Computed values

| compound | space group | functional | remark | calculated bandgap energy [eV] | experimental value |
|---|---|---|---|---|---|
| hexagonal Ba3Sr3Sb2N2 | P6_3/mmc, #194 | DFT-HSE06 | - | 1.34 | - |
| gamma-Mg2GeO4 | - | DFT-HSE06 | - | 5.25 | Mg2GeO4 (spinel, Fd-3m): optical gap = 5.1 eV (film, spectroscopic ellipsometry) |
| orthorhombic NdTbS3 | Pnma, #62 | an optimally tuned hybrid | 4f levels left out | 1.85 | - |
| orthorhombic BaTb2O4 | Pnma, #62 | DFT-HSE06 | 4f levels left out | 4.72 | - |